Computed values

Q: What does r²SCAN+rVV10 give for wurtzite GaN with 25% Dy on the cation sublattice (cell and ions relaxed to zero stress, one Ga36Dy12N48 SQS cell, single ferroelectric domain) (remark: not checked against measurements)?
A: The C11 is 261 GPa, the C12 is 131 GPa, the C13 is 116 GPa, the C33 is 254 GPa and the C44 is 69 GPa.